Calculated properties

Co4Sn3Ge3Te6 in #148, temperature: 300, bands: hse06, carriers: electrons, doping: 19; r²SCAN's bands fitted to HSE06's (with spin-orbit coupling); band gap used in the calculation (HSE06 with spin-orbit coupling): 1.04 eV
Ba3C4N2 in P21/c, temperature: 900, bands: hse06, carriers: electrons, doping: 19; r²SCAN's bands fitted to HSE06's (with spin-orbit coupling); band gap used in the calculation (HSE06 with spin-orbit coupling): 2.95 eV
Cu2CdGeSe2S2 in #5; r²SCAN's bands fitted to HSE06's (with spin-orbit coupling); band gap used in the calculation (HSE06 with spin-orbit coupling): 1.18 eV
PbSn2Te3 in Cmc21, temperature: 600, bands: hse06, carriers: holes, doping: 19; r²SCAN's bands fitted to HSE06's (with spin-orbit coupling); band gap used in the calculation (HSE06 with spin-orbit coupling): 0.42 eV
K2SnSbCl in #156, temperature: 300, bands: hse06, carriers: electrons, doping: 19; r²SCAN's bands fitted to HSE06's (with spin-orbit coupling); band gap used in the calculation (HSE06 with spin-orbit coupling): 1.39 eV
CuNbMoTe4 in #57, temperature: 600, bands: hse06, carriers: holes, doping: 19; r²SCAN's bands fitted to HSE06's (with spin-orbit coupling); band gap used in the calculation (HSE06 with spin-orbit coupling): 0.57 eV
SrPt2As2 in Pbcn, temperature: 600, bands: hse06, carriers: electrons, doping: 19; r²SCAN's bands fitted to HSE06's (with spin-orbit coupling); band gap used in the calculation (HSE06 with spin-orbit coupling): 0.67 eV
KTl3Te2SeS in #4, temperature: 300, bands: hse06, carriers: electrons, doping: 19; r²SCAN's bands fitted to HSE06's (with spin-orbit coupling); band gap used in the calculation (HSE06 with spin-orbit coupling): 1.01 eV
Ag2Ga2TeS3 in C2; r²SCAN's bands fitted to HSE06's (with spin-orbit coupling); band gap used in the calculation (HSE06 with spin-orbit coupling): 1.86 eV
Cd2SbAs in #29, temperature: 600, bands: hse06, carriers: electrons, doping: 19; r²SCAN's bands fitted to HSE06's (with spin-orbit coupling); band gap used in the calculation (HSE06 with spin-orbit coupling): 0.54 eV